The (110) surface of ScPdIn2 [C2/m] (11.2 Å film) was studied in r2SCAN meta-GGA, where its density of states within about 0.2 eV of the Fermi level equals 0.653 states/eV per atom.